Calculated properties

CoCrP2 [P2_1/m, #11] | r2SCAN+rVV10 | density of states within about 0.4 eV of the Fermi energy: 0.602 states/eV per atom